crystal, space group, case, functional, Bader charge on Mn for defect charge state q = 0 [e], Bader charge on Mn for defect charge state q = -1 [e]
GaAlSb2, P-4m2, "substitutional manganese on the aluminum site, an ordered alloy", r2SCAN+rVV10, 0.74, 0.75